First-principles data

CaF2-type NiSi2 (110) surface, 5.7 Å thin film by MACE-MPA-0 (machine-learned potential) => surface energy 1.2 J/m2
rock salt NbC (001) surface (Fm-3m), 9.0 Å thin film by SevenNet-0 (machine-learned potential) => surface energy 1.4 J/m2; vs observed: NbC (Fm-3m): mean surface energy 2.35 J/m²
Hf2Pd (110) surface (I4/mmm), 9.2 Å thin film by MACE-MPA-0 (machine-learned potential) => surface energy 1.6 J/m2
NaCrSe2 (R-3m), (11-20) surface, 3.7 Å film by DFT (PBEsol) => surface energy 0.5 J/m2
AlBP2 (C2/m), (100) surface, 5.9 Å film by DFT (PBE) => surface energy 0.6 J/m2
Al3PAs2 (11-20) surface (P3m1), 5.9 Å thin film by DFT (PBEsol) => surface energy 0.9 J/m2
HfZrO4 (010) surface (P2_1/m), 5.4 Å thin film by DFT (PBE) => surface energy 1.4 J/m2
MnCo2Ni (Pmm2), (110) surface, 6.1 Å film by r2SCAN+rVV10 (remark: doubtful: it includes the strain energy of another functional's geometry) => surface energy 2.3 J/m2
In3PAs2 (100) surface (Imm2), 8.5 Å thin film by DFT (PBE) (remark: doubtful: it includes the strain energy of another functional's geometry) => surface energy 0.5 J/m2
pyrite PdSe2 (010) surface, 9.4 Å thin film by DFT (PBEsol) => surface energy 0.3 J/m2
PtZnGa8 (C222), (010) surface, 11.5 Å film by PET-MAD-S 1.6 (machine-learned potential) => surface energy 0.8 J/m2
Sr3As4 (010) surface (Fdd2), 13.3 Å thin film by r2SCAN meta-GGA => surface energy 0.6 J/m2
TiO2 (001) surface (Pnma), 9.0 Å thin film by MACE-MPA-0+D3(BJ) (machine-learned potential) (remark: doubtful) => surface energy 1.0 J/m2; vs observed: TiO2 (rutile, P42/mnm): mean surface energy 2.2 J/m² (calorimetry)
CoAl2 (001) surface (P2/m), 19.0 Å thin film by DFT-LDA (remark: doubtful: it includes the strain energy of another functional's geometry) => surface energy 2.0 J/m2
TiMo (001) surface (P2_1/m), 20.2 Å thin film by EAM (force field) => surface energy 1.7 J/m2
NbRh (110) surface (P4/mmm), 6.0 Å thin film by optB88-vdW (remark: doubtful: it includes the strain energy of another functional's geometry) => surface energy 2.5 J/m2
ZnIn2 (101) surface (I4/mcm), 4.2 Å thin film by DFT (PBE) (remark: doubtful: it includes the strain energy of another functional's geometry) => surface energy 0.5 J/m2
tetragonal LaVO4 (110) surface, 7.9 Å thin film by r2SCAN meta-GGA => surface energy 0.8 J/m2
CdTe (110) surface, 13.8 Å thin film by DFT (PBE) (remark: doubtful: it includes the strain energy of another functional's geometry) => surface energy 0.2 J/m2
Zn2SSe (10-10) surface (P6_3mc), 13.4 Å thin film by DFT (PBEsol) => surface energy 0.5 J/m2
phenacite-type Ge3N4 (0001) surface, 6.2 Å thin film by DFT (PBE) (remark: doubtful: it includes the strain energy of another functional's geometry) => surface energy 1.8 J/m2
Zn5S2Se3 (100) surface (I-4m2), 8.0 Å thin film by PBE+D4 (remark: doubtful: it includes the strain energy of another functional's geometry) => surface energy 0.6 J/m2
TiGeO4 (010) surface (Cmmm), 6.4 Å thin film by DFT-LDA (remark: doubtful: it includes the strain energy of another functional's geometry) => surface energy 1.1 J/m2
GaN (10-10) surface, 5.6 Å thin film by PET-MAD-S 1.6 (machine-learned potential) => surface energy 1.7 J/m2
w-BN (P63mc), (10-10) surface, 4.4 Å film by WC => surface energy 0.1 J/m2
AlBN2 (Pmc21), (010) surface, 15.0 Å film by DFT-LDA (remark: doubtful: it includes the strain energy of another functional's geometry) => surface energy 3.1 J/m2
CaF2-type PtAl2 (110) surface, 6.3 Å thin film by DFT (PBEsol) => surface energy 1.6 J/m2
CoRhAl (11-20) surface (P3m1), 6.7 Å thin film by DFT (PBEsol) => surface energy 2.2 J/m2
Mn3Ir (P63/mmc), (0001) surface, 4.0 Å film by r2SCAN meta-GGA (remark: doubtful) => surface energy 2.8 J/m2
t-ZrO2 (100) surface, 10.8 Å thin film by r2SCAN meta-GGA (remark: doubtful: it includes the strain energy of another functional's geometry) => surface energy 1.3 J/m2; vs observed: ZrO2 (tetragonal, P42/nmc): mean surface energy 0.9 J/m² (nanostructure, surface enthalpy, nanocrystalline samples, area from XRD crystallite size, oxide melt solution calorimetry)
In2GaAl2As5 (R3m), (11-20) surface, 8.3 Å film by DFT-LDA (remark: doubtful: it includes the strain energy of another functional's geometry) => surface energy 0.7 J/m2
B33 ZrNi (Cmcm), (001) surface, 10.0 Å film by SevenNet-0 (machine-learned potential) => surface energy 1.7 J/m2